{"compound": "orthorhombic FeSrBaO4", "space_group": "Cmcm", "system": "neutral fluorine interstitial (F_i), vs. pure elements, 28 atoms/cell", "method": "DFT (PBEsol)", "ΔEf [eV]": -1.56}